Simulation summary

Formula	Symmetry	Method	Remark	Formation energy [eV per atom]
AlIn$_4$P$_3$Sb$_2$	Imm2	MS0	doubtful: it includes the strain energy of another functional's geometry	-0.2